Computed values

Ba3Sn2O7 (Ruddlesden-Popper), I4/mmm, fully optimized at zero pressure, axes referred to the Ruddlesden-Popper aristotype, a ≤ b by PBEsol (remark: the same calculation in r2SCAN+rVV10 missed its lab check) -> relative contribution of the soft mode to the lattice dielectric constant along a 0.47, fraction of the b-axis ionic permittivity due to the soft mode 0.47
Ba-alloyed RP Sr3Ti2O7 (2 Sr → Ba per 2 f.u.), lowest-energy ordering found, relaxed to zero stress, SG I4/mmm, in-plane axes of the ideal Ruddlesden-Popper cell labeled a ≤ b by r²SCAN+rVV10 (remark: this method missed its lab check) -> relative contribution of the soft mode to the lattice dielectric constant along a 0.98, fraction of the b-axis ionic permittivity due to the soft mode 0.98